Computed values

Cu in Fm-3m, Si-C pair (Si on Cu's site and interstitial C), 108-site supercell, 1.84 Å apart, sharing no host neighbours, C beside 5 Cu
functional: PBEsol on rescaled r2SCAN geometries
remark: not checked against measurements
binding energy (positive for attraction): 0.066 eV